When TiNiZn5 (space group P4/mmm, #123) (+0.8% equibiaxial strain in (001)) is calculated with WC, the calculated band gap Eg is 0.00 eV. We ran LDA on ReRuFeAl (space group F-43m) (on the lattice of MnRuFeAl) and found that its calculated band gap Eg is 0.00 eV.